Calculated properties

| compound | symmetry | functional | result |
|---|---|---|---|
| intermetallic Y2CoPd3 | R-3m | DFT (PBEsol) | electronic DOS in a window of about ±0.2 eV centered on the Fermi energy 0.851 states/eV per atom; spin polarisation near the Fermi level -43.77 %; Hill-averaged shear modulus G_H 50.23 GPa; Young's modulus (Voigt–Reuss–Hill average) 133.8 GPa; second-order elastic constant C11 208.7 GPa; second-order elastic constant C12 96.85 GPa |
| intermetallic Nb3W4Mo | P4/mmm | SCAN+rVV10 | electronic DOS in a window of about ±0.4 eV centered on the Fermi energy 0.511 states/eV per atom |